## As substituting for Si at the coincidence interface of C54 TiSi2(001) with N-terminated TiN(111), one solute atom per 1.38 nm², matched at 7:19 surface cells, rotated by 4.2°, TiN strained by -3.1% and -3.6%, with a the shortest axis and c the longest
r²SCAN results
remark: not checked against measurements; an idealized interface, with no sites tried inside the TiN; the host has moments that may be an artifact; the conductor would break within itself first; the fracture surfaces are metastable
ΔEFS of a substitutional solute, bulk TiSi2 site to TiSi2 fracture surface (negative if bound): -1.50 eV